Simulation summary

We ran rev-vdW-DF2 on single-layer BN stacked on polar single-layer Ga$_{2}$Se$_{3}$ with the α-In$_{2}$Se$_{3}$ structure (√7×√7 on √3×√3 cells, rotated by 11°, the polar layer strained to fit, the polar layer's dipole towards BN, which lies on its fourfold side) (remark: not checked against measurements) and found that its binding energy per area between adjacent layers is 14.77 meV/Å², its vertical distance between the nearest atomic planes of adjacent layers is 3.470 Å and its voltage of the top-side vacuum with respect to the bottom-side vacuum is 1.233 V. When 4 ML WSe$_{2}$ with layer sequence (AbA)(BcB)(CaC)(AbA) (sites lettered from the bottom, anions in capitals) is calculated with r2SCAN+rVV10 (remark: not checked against measurements), the interlayer binding energy per interface is 21.82 meV/Å².